At the r²SCAN level, RbLiCrO4 in P31c (remark: signs depend on the cell's orientation) shows a piezoelectric strain coefficient d11 of 5.6 pC/N, a piezoelectric strain coefficient d15 of 2.1 pC/N, a piezoelectric strain coefficient d31 of 4.5 pC/N and a piezoelectric strain coefficient d33 of -6.4 pC/N.